DFT results

At the DFT (r2SCAN) level, YSc2AlInN5 (C2/m) (remark: doubtful) shows an electron effective mass of 0.51 m₀.
According to MACE-MPA-0 (machine-learned potential), TaMoRuRh5 (Amm2) has a volume of 15 A^3/atom.
At the hybrid DFT (HSE06) level, a MgCd4S3Se2(11-20) slab (R3m) (4.2-Å-thick slab) shows a calculated electronic band gap of 3.1 eV.
According to rev-vdW-DF2, the point defect Hf_{Sc} in Sc2MoAl3 (R-3m) (substitution level 1/16) (remark: doubtful: it includes the strain energy of another functional's geometry) has an energy of substitution of 0.1 eV.
According to PET-OMAD-S (machine-learned potential), the point defect As_{Se} (4-fold site) in CuBSe2 (C2/m) (substitution level 1/16) has an energy of substitution of 0.9 eV.
According to TM, a neutral P-on-Pd antisite in BaPdCu5P2 (P4/mmm) (36-atom cell) has a density of states N(E) averaged over approximately E_F ± 0.4 eV of 0.396 states/eV per atom.
According to DFT (PBEsol), a neutral O vacancy in KBa2O6I (R-3) (30-atom cell) has a calculated largest spacing between adjacent energy levels near the Fermi level of 2.136 eV and a calculated E_LUMO − E_HOMO of 2.136 eV.
According to DFT (r2SCAN), the point defect Ta_{Hf} (14-fold site) in Hf4O (C2/c) (substitution level 1/24) has a lattice parameter a of 6.420 angstrom, a unit-cell edge length b of 11.15 angstrom, a c-axis lattice parameter of 5.062 angstrom, a ⟨d⟩ from the doped site to its 2 NNs of 2.198 angstrom and a change in average atomic volume of -0.734 %.
According to r2SCAN+SOC, a Pt3Al2(0001) slab (P63/mmc) (19.4-Å-thick slab) has a density of states N(E) averaged over approximately E_F ± 0.2 eV of 0.281 states/eV per atom.
At the DFT (r2SCAN) level, TaMo2W6 (Imm2) shows an avg. distance from Mo to its 8 NNs of 2.749 angstrom.
According to DFT (LDA), the point defect Ir_{Pd} in 1T-PdTe2 (with 16.7% iridium) has a density of states N(E) averaged over approximately E_F ± 0.4 eV of 0.458 states/eV per atom.
According to DFT (r2SCAN), a SrMg2Ag(0 0 1) slab (Cmcm) (16.9-Å-thick slab) has a surface energy σ of 0.8 J/m^2.
According to PET-MAD-S 1.6 (machine-learned potential), the point defect V_{C} (q = 0) (next to 1 Hf, 3 W and 2 Zr) in HfZrW2C4 (C2/m) (relative to the pure elements, supercell of 32 atoms) has a defect formation energy of 0.4 eV.
According to DFT (r2SCAN), ordered Zr0.5Ti0.5Pd7 (P4/mmm) has a lattice parameter a of 5.559 angstrom and a c-axis lattice parameter of 7.873 angstrom.
According to hybrid DFT (HSE06), a Ta4Nb5(10-10) slab (P-3m1) (4.0-Å-thick slab) has a work function φ of 3.9 eV.
According to DFT (r2SCAN), the point defect Ga_{Sb} (q = 0) (next to 1 Ga and 3 In) in In3Ga3As4Sb2 (Pm) (24-atom host supercell) has a mean radial shift ⟨Δr⟩ of the defect's first neighbours (negative if inward) of -0.122 angstrom and a maximum host-atom displacement of 0.177 angstrom.
According to MEAM (force field), Pd3Cu (P63/mmc) has a volume of 14 A^3/atom.
At the MACE-MPA-0 (machine-learned potential) level, the point defect Pt_{V} in L10 VIr (substitution level 1/16) shows an energy of substitution of 0.2 eV.
At the DFT (r2SCAN) level, Ba2TeH2 (I4/mmm) shows a bulk modulus B_0 of 32 GPa.
At the DFT (r2SCAN) level, the point defect As_{S} (site 2 of 2) in ZnIn2S2Se2 (P1) (substitution level 1/10) shows a net spin magnetization integrated over the cell of 1 μ_B and a maximum spin magnetic moment on a single atom of 0.422 μ_B.
According to HISS, InAlSbAs (P3m1) has a calculated minimum vertical band gap of 0.914 eV.
According to DFT (PBEsol), WPt3 (Pmmn) has an E_f of -0.3 eV/atom.
At the DFT (PBEsol) level, Sr3Au2Sn2Pb2 (Cm) shows a volume of 29 A^3/atom.
According to DFT (r2SCAN), the point defect Ga_{Te} (q = 0) in Y4GaTeSe2 (P2/m) (relative to the pure elements, supercell of 32 atoms) has a defect formation energy of 1.9 eV.
According to DFT (r2SCAN), a Ca2Ag(1 0 0) slab (I4/mmm) (3.7-Å-thick slab) has a surface energy σ of 0.7 J/m^2.
At the DFT (r2SCAN) level, a Hf4Ru3Ir(1 0 0) slab (I4/mmm) (11.4-Å-thick slab) shows a density of states N(E) averaged over approximately E_F ± 0.2 eV of 0.487 states/eV per atom.
According to hybrid DFT (HSE06), the point defect As_{Te} (3-fold site) in BaScAuTe3 (Cmcm) (substitution level 1/18) (remark: doubtful: the run may have ended in a false, metastable or unconverged electronic or spin state) has an energy of substitution of 1.3 eV.
At the RS-DDH level, MgSn2ZnO4 (Pm) shows a calculated largest spacing between adjacent energy levels near the Fermi level of 2.500 eV and a calculated E_LUMO − E_HOMO of 2.500 eV.
At the PET-OMat-S (machine-learned potential) level, the point defect Fe_{Nb} in Cr3Si-type Nb3Al (substitution level 1/24) shows an energy of substitution of 0.3 eV.
According to HSE03, Ru3GaAl2 (Cmmm) has a calculated electronic band gap of 0.0 eV.
At the rev-vdW-DF2 level, Cl substituting for S (site 3 of 7) in TaW3S7Te (P3m1) (1 in 28) shows a density of states N(E) averaged over approximately E_F ± 0.4 eV of 0.301 states/eV per atom.
At the DFT (PBEsol) level, a two-dimensional (2D) nanosheet of Bi2STeI2 (remark: doubtful) shows an E_vac − E_CBM of 4.6 eV.